Computed values

r2SCAN meta-GGA gives NiGe in Pnma (MnP-type structure, axes b < a < c, in shear on (010) along [001], other stresses relaxed) an interatomic distance of the Ni-Ni neighbours stretched most by the load at 0% strain in shear of 2.817 Å, an interatomic distance of the Ni-Ni neighbours stretched most by the load at 1.4% strain in shear of 2.842 Å, an interatomic distance of the Ni-Ni neighbours stretched most by the load at 3.5% strain in shear of 2.892 Å, an interatomic distance of the Ni-Ni neighbours stretched most by the load at 7% strain in shear of 3.006 Å, an interatomic distance of the Ni-Ni neighbours stretched most by the load at 8.8% strain in shear of 3.078 Å and an interatomic distance of the Ni-Ni neighbours stretched most by the load at 9.2% strain in shear of 3.105 Å.